Calculated properties

crystal & space group & theory & lowest q = 0 optical phonon frequency ν$_{opt}$ (minus sign if imaginary) [cm⁻¹] & electron-phonon coupling strength λ & electron mean free path (EMFP) at room temperature [nm] \\
\hline
magnesium rhodium boride (MgRh$_3$B) & Amm2 & DFT-PBEsol & 112.9 & 0.326 & 7.151 \\